Computed values

With DFT-r2SCAN, we obtain for Cd3SbBr3 (space group Pm, No. 6) a calculated largest eigenvalue gap in the neighborhood of the Fermi level of 0.982 eV and a calculated energy of the lowest unoccupied state relative to the highest occupied state of 0.982 eV. Calculations on a Cd_Tl center in NaLa2TlTe4 (space group P2/m, No. 10) (1/4 substitution) with r2SCAN50 (remark: doubtful: a hybrid seldom loses a moment, so this one has probably kept a false state from its start) yield a calculated largest eigenvalue gap in the neighborhood of the Fermi level of 1.907 eV, a calculated energy of the lowest unoccupied state relative to the highest occupied state of 0.000 eV, a M_tot per cell of 0.000 μ_B and a largest on-site spin moment of 0.000 μ_B. With SOGGA, we obtain for a Ge_Si center in LiGaSi2O6 (space group C2/c, No. 15) (1/8 substitution) a calculated largest eigenvalue gap in the neighborhood of the Fermi level of 4.274 eV and a calculated energy of the lowest unoccupied state relative to the highest occupied state of 4.274 eV. Calculations on Cs3MnI5 (space group I4/mcm) with DD-RSH-CAM yield a calculated largest eigenvalue gap in the neighborhood of the Fermi level of 5.659 eV, a calculated energy of the lowest unoccupied state relative to the highest occupied state of 5.659 eV and a largest on-site spin moment of 4.732 μ_B.